Simulation summary

The reaction Si-N + HBr → Si-Br + H-N of one molecule with one Si-N bond in amorphous SiBCN containing 8 atomic percent hydrogen (modeled as Si<sub>28</sub>B<sub>24</sub>N<sub>54</sub>C<sub>8</sub>H<sub>10</sub>) (for a single Si–N bond of 1.69 Å chosen as representative, the attacked Si having 3 N and 1 C nearest neighbours and the leaving N having 1 H and 2 Si, at 110° and 123° to the bond) was studied in rev-vdW-DF2 on r2SCAN+rVV10 geometries (remark: the same calculation in r2SCAN+rVV10 missed its lab check on reaction energies; the glass is a bond-switching model; other bonds change too; this glass's gap and easiest reactions may be those of defects; the molecule splits at another bond first), where its energy of the product minus that of the free molecule plus the empty glass equals 3.09 eV.

the reaction Ru(PF3)2* → Ru(PF3)* + PF3* on Ru/Si-terminated CsCl-type RuSi(110) precovered with 6.2 P per nm² (supercell area of 0.97 nm²) was studied in r2SCAN+rVV10//rev-vdW-DF2 (remark: this method puts whole depositions too far uphill; the surface itself rearranges; the layer rearranges into a higher form than its reference, and a lower one may exist), where its surface reaction energy ΔE, each adsorbate in its own cell equals 0.25 eV.

the reaction SiH2Cl2* → SiH2Cl* + Cl* on Si-terminated CoSi2(111) precovered with 3.4 (EtCp) per nm² (1.49 nm² cell) was studied in rev-vdW-DF2 (remark: not checked against measurements; the layer rearranges into a lower form than its reference; the layer has a lower arrangement that the search missed), where its surface reaction energy ΔE, each adsorbate in its own cell equals 0.41 eV.

the reaction Hf(CH3O)(MeCp)2(NH)* → Hf(CH3OH)(MeCp)2N* on Hf/N-terminated HfN(100) was studied in rev-vdW-DF2 (remark: this method puts whole depositions too far uphill), where its surface reaction energy ΔE, each adsorbate in its own cell equals 1.83 eV.